{"compound": "MnCuAlSn", "space_group": "P4mm, tetragonal", "system": "+3.6% (001) biaxial strain", "method": "DFT-PBEsol", "D(E) averaged from about 0.4 eV below to about 0.4 eV above E_F [states/eV per atom]": 0.670, "maximum local spin moment [Bohr magnetons]": 2.305, "energy difference ΔE with respect to the unstrained lattice [meV/atom]": 7.900, "average in-plane stress (σ_xx + σ_yy)/2 (tensile > 0) [GPa]": 1.666}
{"compound": "TaNb3Se8", "space_group": "P2/m, monoclinic", "method": "optB88-vdW", "D(E) averaged from about 0.4 eV below to about 0.4 eV above E_F [states/eV per atom]": 0.656}
{"compound": "Ti4Ta3VC8", "space_group": "C2/m, monoclinic", "system": "+1.2% uniaxial strain parallel to [001]", "method": "rVV10", "remark": "doubtful: the average over energy may be far from the value at the Fermi level itself, and can even change the other way", "D(E) averaged from about 0.4 eV below to about 0.4 eV above E_F [states/eV per atom]": 0.354}
{"compound": "Fe4O5", "space_group": "Cmcm", "method": "LDA+U", "D(E) averaged from about 0.4 eV below to about 0.4 eV above E_F [states/eV per atom]": 0.239, "spin polarization around the Fermi energy [%]": -92.42, "maximum local spin moment [Bohr magnetons]": 3.805}
{"compound": "CaTi2O4", "space_group": "Cmcm", "system": "+0.8% uniaxial strain along [010]", "method": "PBEsol+U", "D(E) averaged from about 0.4 eV below to about 0.4 eV above E_F [states/eV per atom]": 0.373}
{"compound": "Hf4S5Te3", "space_group": "Pm, monoclinic", "system": "-1.5% uniaxial strain parallel to [010]", "method": "rev-vdW-DF2", "D(E) averaged from about 0.4 eV below to about 0.4 eV above E_F [states/eV per atom]": 0.175}
{"compound": "WTe3O12", "space_group": "Pm, monoclinic", "system": "keeping the WMo3O12 lattice", "method": "rev-vdW-DF2", "remark": "doubtful", "D(E) averaged from about 0.4 eV below to about 0.4 eV above E_F [states/eV per atom]": 0.267}
{"compound": "Ta4S3Se5", "space_group": "Pm, monoclinic", "system": "+0.5% (001) biaxial strain", "method": "optB88-vdW", "remark": "doubtful", "D(E) averaged from about 0.4 eV below to about 0.4 eV above E_F [states/eV per atom]": 0.624}
{"compound": "VMo7N8", "space_group": "P3m1, trigonal", "method": "DFT-PBEsol", "D(E) averaged from about 0.4 eV below to about 0.4 eV above E_F [states/eV per atom]": 0.440}
{"compound": "K3NaCu4Mo4N8", "space_group": "I-4m2, tetragonal", "system": "at 6 gigapascals", "method": "RPBE", "D(E) averaged from about 0.4 eV below to about 0.4 eV above E_F [states/eV per atom]": 0.533}
{"compound": "NbWAl10", "space_group": "P312, trigonal", "system": "(0001)-plane biaxial strain: +3%, cell clamped out of plane", "method": "rVV10", "remark": "doubtful", "D(E) averaged from about 0.4 eV below to about 0.4 eV above E_F [states/eV per atom]": 0.315}
{"compound": "SnSi5C4Ge2", "space_group": "P3m1, trigonal", "system": "-2.4% uniaxial strain parallel to [1-100]", "method": "DFT-PBE", "D(E) averaged from about 0.4 eV below to about 0.4 eV above E_F [states/eV per atom]": 0.189, "uniaxial tensile stress (negative in compression) [GPa]": -2.908}